First-principles data

formula	space group	method	result	lab value
Tl2S5	P212121	r2SCAN+rVV10	ρ 5.25 g cm⁻³; formation energy ΔE_cp relative to the most competing phases -14 meV atom⁻¹; cohesion energy 3.05 eV/atom	density 5.18 g/cm³ (single crystal, directly measured density)
silver ruthenium telluride AgRuTe₄	P2/m	r2SCAN meta-GGA	ρ 7.30 g cm⁻³; formation energy ΔE_cp relative to the most competing phases 106 meV atom⁻¹; cohesion energy 3.16 eV/atom; DOS at E_F 0.41 per eV per atom	-